Computed values

* zinc-blende-type Ga₀.₇₅Sc₀.₂₅N alloyed with Lu at a cation fraction of 12.5%, stress-free, one quasi-random Ga30Sc12Lu6N48 cell: r2SCAN+rVV10 effective number of nearest neighbors of N 3.9, average bond length of N 2.008 Å
* 180° domain wall on (010) in polar orthorhombic (Pca21) Hf₀.₅₀₀Zr₀.₅₀₀O₂, with the tetragonal pattern reversed and the polar layers in register, which is locally Pbca, one random arrangement of 168 sites: r2SCAN+rVV10 (remark: not checked against measurements) domain wall formation energy per unit area -31 mJ/m², mean barrier for the wall to move one step, held flat (with oxygen staying in its cation tetrahedron) 590 mJ/m²
* CoSi in P213, free-standing 1.27 nm thick (111) film, 20 atomic layers, unlike faces with the top one Co-terminated and cut 0.71 Å above the next Si layer: RPBE on rescaled r2SCAN geometries (remark: functionals differ widely on its moments) density of states at the Fermi level 0.432 states/(eV atom)
* antiparallel bilayer of InSe in AbbA BaaB stacking, sites lettered from the bottom, anions in capitals: HSE06 on r2SCAN+rVV10 geometries (remark: not checked against measurements) calculated VBM–CBM gap 1.9 eV
* reaction [WOF₅(OH)]²⁻ + HF ⇌ [WOF₆]²⁻ + H₂O in aqueous solution: r2SCAN-D4/SMD//B3LYP-D4 with 12 explicit outer waters (remark: not checked against measurements, and ωB97M-V/SMD's mean absolute error on binding constants is 1.8 log units) log_10 K (25 °C) 1.5
* La-doped monoclinic ZrO₂ (P21/c) with 6.25% of cation sites doped, charge-compensating O vacancies on 1.56% of O sites and uncompensated O vacancies on a further 1.56%, stress-free, one quasi-random Zr30La2O62 cell: r2SCAN+rVV10 effective number of nearest neighbors of La 5.6, average bond length of La 2.389 Å, effective number of nearest neighbors of Zr 6.6, average bond length of Zr 2.142 Å, effective number of nearest neighbors of O 3.4, average bond length of O 2.147 Å
* gas-phase dissociative ionization e⁻ + SiF2(NEt2) → SiF(NEt2) + F⁺ + 2 e⁻: r2SCAN-D4//ωB97X-D3(BJ) (remark: not checked against measurements) 0 K thermochemical threshold energy 22.26 eV
* amorphous Ga-Zn oxide (Ga:Zn = 2:1), O atom (bonded to 3 Ga; 3.99 Å from the defect) at interstitial H (charge -1; as H on metal; nearest metals Ga at 1.7 Å, Ga at 1.8 Å, Ga at 3.2 Å, Ga at 3.3 Å and Ga at 3.6 Å): r²SCAN (remark: such values missed their lab check; a learned potential made the glass; usually not the lowest form at this charge; includes a lasting rearrangement of the glass) nuclear quadrupole coupling constant C_Q of ¹⁷O 4.31 MHz, asymmetry parameter η of the electric field gradient tensor 0.29
* elementary step H₂* → 2H* on Rh(111) with a H precoverage of 7.9 × 10¹⁴ atoms/cm², 1.01 nm² cell: rev-vdW-DF2 length of the breaking H-H bond at the TS 1.17 Å, abs(ν_imag) at the TS, rigid slab 712 cm^-1, net adsorbate charge at the transition state from Bader analysis 0.01 e
* two-atom system of uncharged Mo and Pd in free space, lowest electronic state found, relative to the separate atoms: scalar-relativistic PBE0 (remark: not checked against measurements) pair potential V(r) at r = 0.7 Å 936.8 eV, pair potential V(r) at r = 0.8 Å 545.7 eV, pair potential V(r) at r = 0.9 Å 320.9 eV, pair potential V(r) at r = 1 Å 193.3 eV, pair potential V(r) at r = 1.1 Å 118.8 eV, pair potential V(r) at r = 1.2 Å 73.47 eV
* adsorbate-free Si(001)-(2x1), band of the Si-H stretch of SiH bonded to three Si (one mode per cell) at the reacting site after the step SiH4(g) → SiH3* + H* (at the two atoms of one dimer (bare Si and bare Si)), 2.4 nm² cell: PBEsol (remark: not checked against measurements; the product may have lower forms; rough, from few k-points) infrared intensity per cell, sum of the two in-plane polarizations 10 km/mol
* intermediate in the aqueous oxidation of the Ge-H bond of Ge(SiH3)F2-H (a cluster model of SiGe) by HO2⁻, 3 further explicit waters, etchant at 1 mol/L, multistep oxidation; at this point: adduct: ωB97M-V/SMD//B3LYP-D4 bond order (Wiberg) of the Ge–H linkage to the departing fragment 0.91, net atomic charge of the germanium centre from intrinsic atomic orbitals 1.06 e, IAO charge on the leaving H -0.11 e, WBI(Ge–O, new bond) 0.65
* gas-phase dissociative ionization e⁻ + ZnH(tBu) → ZnH⁺ + tBu + 2 e⁻: r2SCAN-D4//ωB97X-D3(BJ) (remark: not checked against measurements) 0 K thermochemical threshold energy 10.36 eV
* NF₂ + NF₂ dissociation channel of the isolated N₂F₄ molecule, parent molecule: tetrafluorohydrazine: PBE0-D3(BJ)//ωB97X-D3(BJ) (remark: not checked against measurements) dissociation energy at 0 K 0.62 eV
* Σ83 (992)[1-10] symmetric tilt grain boundary in bcc Ta: r²SCAN (remark: this method missed its lab check; may depend on the cell's size) EGB 1.218 J m⁻², Vxs/A 0.10 Å
* α-cristobalite SiO₂(101) surface with a single-silanol density of 4.9 nm⁻², reaction O-SiH2I* + O3 → O-SiHI(OOOH)* (oxidant's insertion; following O-H* + SiH2I2 → O-SiH2I* + HI; the grafted Si is bonded to one O of the surface), 1.63 nm² cell: r2SCAN+rVV10 Bader net atomic charge on the reacting Si atom, transition state 2.67 e, Bader net atomic charge on the reacting H atom, transition state -0.25 e